Simulation summary

DFT-HSE06 run on chalcanthite (CuSO4·5H2O) finished: total magnetic moment per atom = 0.0 Bohr magnetons per atom